Simulation summary

aqueous-phase scission of the gallium–nitrogen bond in Ga(OH)F(H₂O)-NHGa(OH)₂(H₂O) (a molecular model for GaN) by the HF₂⁻ ion, pathway with the entering group first bound to the metal, at 1 M etchant with 3 more explicit waters | r²SCAN-D4/SMD//B3LYP-D4 (remark: this method missed its lab check; the metal has fewer neighbors than in many solids, so may react far more easily than its film; the metal may hold too few waters; ωB97M-V's barriers on metals are below measured ones; forms with a further bridge, which can be much lower, were left out) | Gibbs free energy barrier at 25 °C (largest rise from the reactants or any preceding minimum): 65.6 kJ mol⁻¹ | log10 of the Eyring rate constant per bond (s⁻¹) at 25 °C and 1 M etchant: 1.3
low quartz (silicon(IV) oxide), complex formed by a tin-for-silicon substitution and a silicon-site vacancy, net spin moment: 1 μB for charge -1, 0 μB for charge -2, metastable defect configuration for charge -2 | HSE06 (remark: the same atoms are lower as another defect; it has rearranged away from the named sites; one vibration describes it poorly; such barriers missed their lab check, and real ones can be far lower) | classical electron-capture energy barrier from the crossing of the configuration-coordinate curves, initial charge -1: 2.37 eV | Marcus electron-capture barrier, q = -1: 0.76 eV
Al₂SbAs in No. 115, tellurium-for-arsenic substitution, chemically ordered alloy | r²SCAN+rVV10 with HSE06 band edges (remark: a further charge may be stable; this method missed its lab check) | highest stable defect charge state: 1 e | minimum stable charge q_min: 0.00 e
H₂ on GaN(0001), top Ga atoms three-quarters OH-terminated and one-quarter H₂O-terminated, non-dissociative adsorption, θ = 0.95 nm⁻² | RPBE-D3//r²SCAN+rVV10 (remark: not checked against measurements; the slab has an unscreened polarization field; the surface is metastable, as it has a lower form) | adsorption energy E_ads (negative = exothermic): -0.09 eV
bare Pt(111) surface, surface Pt atom (bonded to 9 Pt, and to N of the adsorbate; 0.1 Å above the adsorbate-free surface's top heavy atom; one of 3 alike) beside the adsorbed product of the step NH2* → NH* + H* (earlier: NH2 is adsorbed alone), at a coverage of 0.94/nm² | r²SCAN+rVV10 (remark: the program warned about the relaxation's electronic state; the product may have lower forms) | min. Pt-Pt bond distance: 2.71 Å | longest Pt-Pt bond distance: 2.97 Å | surface–adsorbate Pt–N bond length: 1.99 Å
H interstitial in amorphous Ga-Sn-O (Ga:Sn = 1:1), q = -1, O–H group with O–Sn = 2.05, 2.15 Å and H···O = 1.5 Å to the next O | r2SCAN (remark: a learned potential made the glass; this method's wavenumbers just missed their lab check) | O-H stretching mode frequency (harmonic): 2737 cm⁻¹ | d(O–H): 1.015 Å | Bader net charge on hydrogen: 0.64 e
amorphous oxide with a metal composition of In:Ga:Zn = 1:2:1, O atom (bonded to 1 In and 2 Ga; 2.81 Å from the defect) at an O vacancy (charge 0; the missing O was bonded to 1 In, 1 Ga and 1 Zn; nearest metals In at 1.3 Å, Ga at 1.7 Å, Zn at 3.2 Å, In at 3.4 Å and Zn at 3.5 Å) | LAK on r²SCAN geometries (remark: such values missed their lab check; a learned potential made the glass; includes a lasting rearrangement of the glass) | nuclear quadrupole coupling constant C_Q of ¹⁷O: 5.79 MHz
NH₂/NH-terminated β-Si₃N₄(0001) (6.0 NH₂ nm⁻², 6.0 NH nm⁻²), band of the symmetric Si-N stretch of NH bonded to two Si (mixed with the antisymmetric Si-O stretch of O bonded to C and Si; the lower in wavenumber of 2 such; one mode per cell) at the reacting site after the step N-H* + Si(nPr)(OMe)3 → N-Si(nPr)(OMe)2* + MeOH, cell area 1.5 nm² | r²SCAN+rVV10 (remark: such values missed their lab check in r2SCAN+rVV10; the product may have lower forms) | wave number (harmonic): 775 cm⁻¹
amorphous ternary oxide containing gallium and zinc in a mole ratio of 2 to 1, O atom (neighbours Ga at 1.87 Å (which has 4 O), Ga at 1.89 Å (4 O), Ga at 1.92 Å (3 O); 3.18 Å from the defect) at an O vacancy holding one H (charge 0; as H on metal; the missing O was bonded to 2 Ga and 1 Zn; nearest metals Ga at 1.8 Å, Ga at 2.0 Å, Zn at 2.4 Å, Ga at 3.6 Å and Ga at 3.6 Å) | LAK on r²SCAN geometries (remark: a learned potential made the glass; it may ionize in a larger cell; this form is never the stable one in HSE06) | s contribution to the local spin moment in the PAW sphere: 0.010 electrons | atomic p spin population (PAW sphere): 0.038 electrons
missing O atom with added H near the Al₂O₃-on-In-terminated-InAs(001) interface, 0.4 Å into the amorphous Al2O3 from interface 1, the upper cation-terminated (001) face of InAs against Al2O3 | TASK (remark: one site in one model; one charge is only metastable; includes a wider rearrangement of the stack; the same calculation in HSE06 missed its lab check) | trap energy E_T − E_V for the +1/0 transition, with respect to the InAs valence band: 1.64 eV | trap energy E_T − E_V for the +1/-1 transition, with respect to the InAs valence band: 1.30 eV
amorphous oxide with a metal composition of In:Ga:Zn = 2:3:1, O atom (neighbours Ga at 1.83 Å (which has 4 O), Zn at 1.92 Å (4 O), In at 2.09 Å (6 O)), pristine structure from quench run 7 | HSE06 ΔSCF on r²SCAN geometries (remark: not checked against measurements; a learned potential made the glass) | oxygen 1s core-level binding energy minus its mean value in the film without defects: -0.09 eV
Ge(110) with a monolayer of H (one on each outermost Ge atom), etch step (*Ge)GeF3 → *GeF + GeF2(g) (GeF2 leaving; once the site has reacted with 2 HF), 1.36 nm² surface cell | HSE06-D3(BJ)//r²SCAN+rVV10 (remark: r2SCAN+rVV10 missed its lab check on desorption; may include the relief of strain in an etched pit) | ΔE for the reaction giving separated products: 0.36 eV